DFT results

gas-phase ion-pair formation e⁻ + GaMe(NH2)2 → GaMe(NH2)⁺ + NH2⁻ + e⁻ | r²SCAN-D4//ωB97X-D3(BJ) (remark: not checked against measurements) | 0 K thermochemical limit for the reaction: 9.49 eV
gas-phase dissociative electron attachment e⁻ + SnMe3(dmp) → SnMe2(dmp) + CH3⁻, dmp: 3-dimethylaminopropyl | ωB97M-V//ωB97X-D3(BJ) (remark: not checked against measurements) | 0 K thermochemical limit for the reaction: 2.89 eV
EI fragmentation Ni(CO)3(PH3) + e⁻ → [CO]⁺ + Ni(CO)2(PH3) + 2e⁻ (gas phase) | B2GP-PLYP-D3(BJ)//ωB97X-D3(BJ) (remark: not checked against measurements) | 0 K thermochemical limit for the reaction: 15.76 eV
process e⁻ + Ga(NCO)3 → Ga(NCO)2 + NCO⁻ (dissociative attachment, gas phase) | PBE0-D3(BJ)//ωB97X-D3(BJ) (remark: not checked against measurements) | 0 K thermochemical limit for the reaction: 0.72 eV
the gas-phase dissociative electron attachment e⁻ + Cr(PF3) → Cr + PF3⁻ | ωB97M-V//ωB97X-D3(BJ) (remark: not checked against measurements) | 0 K thermochemical limit for the reaction: 0.34 eV
the gas-phase dissociative ionization e⁻ + AlMeF2 → AlMeF + F⁺ + 2 e⁻ | r²SCAN-D4//ωB97X-D3(BJ) (remark: not checked against measurements) | 0 K thermochemical limit for the reaction: 24.19 eV
EI fragmentation Co(OH)2 + e⁻ → [OH]⁺ + Co(OH) + 2e⁻ (gas phase) | CCSD(T)//ωB97X-D3(BJ) (remark: not checked against measurements) | 0 K thermochemical limit for the reaction: 17.43 eV
dissociative attachment process e + AlCl(OH) → Cl⁻ + Al(OH) in the gas phase | r²SCAN-D4//ωB97X-D3(BJ) (remark: not checked against measurements) | 0 K thermochemical limit for the reaction: -0.25 eV
gas-phase dissociative electron attachment e⁻ + SiMeF2 → SiF2⁻ + CH3 | ωB97M-V//ωB97X-D3(BJ) (remark: not checked against measurements) | 0 K thermochemical limit for the reaction: 1.44 eV
the gas-phase dissociative electron attachment e⁻ + RhCp(CO)(OH2) → Rh(CO)(OH2) + Cp⁻ | PBE0-D3(BJ)//ωB97X-D3(BJ) (remark: not checked against measurements) | 0 K thermochemical limit for the reaction: 1.06 eV
gas-phase dissociative electron attachment e⁻ + AlHEt2 → AlEt2⁻ + H | CCSD(T)//ωB97X-D3(BJ) (remark: not checked against measurements) | 0 K thermochemical limit for the reaction: 2.53 eV
gas-phase dissociative ionization e⁻ + Ta(NtBu)(NMe2)2 → Ta(NMe2)2⁺ + NtBu + 2 e⁻ | ωB97M-V//ωB97X-D3(BJ) (remark: not checked against measurements; a ground state's spin is unsure; spin-contaminated) | 0 K thermochemical limit for the reaction: 11.59 eV
gas-phase dissociative electron attachment e⁻ + ZnF(acac) → Zn(acac) + F⁻, acac: acetylacetonato | B2GP-PLYP-D3(BJ)//ωB97X-D3(BJ) (remark: not checked against measurements) | 0 K thermochemical limit for the reaction: 1.94 eV
gas-phase ion-pair formation e⁻ + InMe2(dmae) → InMe(dmae)⁺ + CH3⁻ + e⁻, dmae: 2-dimethylaminoethoxo | PBE0-D3(BJ)//ωB97X-D3(BJ) (remark: not checked against measurements) | 0 K thermochemical limit for the reaction: 8.19 eV
dissociative attachment process e + GeH2(PH3) → H⁻ + GeH(PH3) in the gas phase | B2GP-PLYP-D3(BJ)//ωB97X-D3(BJ) (remark: not checked against measurements) | 0 K thermochemical limit for the reaction: 2.34 eV
the gas-phase ion-pair formation e⁻ + GeMe3(iPr) → GeMe2(iPr)⁺ + CH3⁻ + e⁻ | B2GP-PLYP-D3(BJ)//ωB97X-D3(BJ) (remark: not checked against measurements) | 0 K thermochemical limit for the reaction: 9.59 eV
gas-phase dissociative ionization e⁻ + IrCp(N2) → Ir(N2) + Cp⁺ + 2 e⁻ | ωB97M-V//ωB97X-D3(BJ) (remark: not checked against measurements) | 0 K thermochemical limit for the reaction: 11.78 eV
gas-phase dissociative ionization e⁻ + MoCl2(PMe3)2 → MoCl(PMe3)2⁺ + Cl + 2 e⁻ | B2GP-PLYP-D3(BJ)//ωB97X-D3(BJ) (remark: not checked against measurements; a ground state's spin is unsure) | 0 K thermochemical limit for the reaction: 9.76 eV
appearance of F⁺ from gaseous GeF2(NH2) under electron impact (co-products: GeF(NH2) + 2 e⁻) | PBE0-D3(BJ)//ωB97X-D3(BJ) (remark: not checked against measurements) | 0 K thermochemical limit for the reaction: 20.56 eV
gas-phase negative ion formation via e⁻ + InH2F → InHF⁻ + H | ωB97M-V//ωB97X-D3(BJ) (remark: not checked against measurements) | 0 K thermochemical limit for the reaction: 0.97 eV
gas-phase ion-pair formation e⁻ + FeCp(SiH3)(CO) → FeCp(SiH3)⁻ + CO⁺ + e⁻ | PBE0-D3(BJ)//ωB97X-D3(BJ) (remark: not checked against measurements) | 0 K thermochemical limit for the reaction: 13.89 eV
dissociative electron ionisation of an isolated FeF2(CO)4 molecule into FeF(CO)4⁺, atomic fluorine and 2 outgoing electrons | B2GP-PLYP-D3(BJ)//ωB97X-D3(BJ) (remark: not checked against measurements; a ground state's spin is unsure) | 0 K thermochemical limit for the reaction: 11.03 eV
dissociative electron ionisation of an isolated MoCl2(CO)3 molecule into MoCl(CO)3⁺, atomic chlorine and 2 outgoing electrons | ωB97M-V//ωB97X-D3(BJ) (remark: not checked against measurements; a ground state's spin is unsure) | 0 K thermochemical limit for the reaction: 11.21 eV
gas-phase dissociative electron attachment e⁻ + NEt3 → CH3CHN(CH2CH3)2 + H⁻, parent molecule: triethylamine | CCSD(T)//ωB97X-D3(BJ) (remark: not checked against measurements) | 0 K thermochemical limit for the reaction: 3.11 eV
the gas-phase dissociative ionization e⁻ + PhNHMe → Ph + NHMe⁺ (rearranged) + 2 e⁻, parent molecule: N-methylaniline | CCSD(T)//ωB97X-D3(BJ) | 0 K thermochemical limit for the reaction: 10.22 eV
the gas-phase ion-pair formation e⁻ + Si(allyl)H3 → SiH3⁻ + allyl⁺ + e⁻ | B2GP-PLYP-D3(BJ)//ωB97X-D3(BJ) (remark: not checked against measurements) | 0 K thermochemical limit for the reaction: 9.76 eV
gas-phase ion-pair formation e⁻ + MeNH2 → NHMe⁺ (rearranged) + H⁻ + e⁻, parent molecule: methylamine | PBE0-D3(BJ)//ωB97X-D3(BJ) (remark: not checked against measurements) | 0 K thermochemical limit for the reaction: 9.56 eV
gas-phase dissociative electron attachment e⁻ + IrCp(CO) → Ir(CO)⁻ + Cp | B2GP-PLYP-D3(BJ)//ωB97X-D3(BJ) (remark: not checked against measurements; a ground state's spin is unsure) | 0 K thermochemical limit for the reaction: 1.76 eV
the gas-phase dissociative electron attachment e⁻ + Hacnac → CH3NHC(CH)CH3 + CH3CO⁻, parent molecule: 4-methylamino-3-penten-2-one | ωB97M-V//ωB97X-D3(BJ) (remark: not checked against measurements) | 0 K thermochemical limit for the reaction: 4.23 eV
gas-phase dissociative ionization e⁻ + Si(CH2Ph)(OMe)3 → Si(OMe)3⁺ + CH2Ph + 2 e⁻ | PBE0-D3(BJ)//ωB97X-D3(BJ) (remark: not checked against measurements) | 0 K thermochemical limit for the reaction: 9.63 eV
ion-pair production in the gas phase (e + Mn(CO)4 → CO⁺ + Mn(CO)3⁻ + e) | r²SCAN-D4//ωB97X-D3(BJ) (remark: not checked against measurements; the double hybrid and the other functionals disagree; a ground state's spin is unsure) | 0 K thermochemical limit for the reaction: 13.83 eV
Br⁻ + MoCl2Br2⁺ ion-pair channel of gas-phase MoCl2Br3 under electron impact | ωB97M-V//ωB97X-D3(BJ) (remark: not checked against measurements) | 0 K thermochemical limit for the reaction: 6.53 eV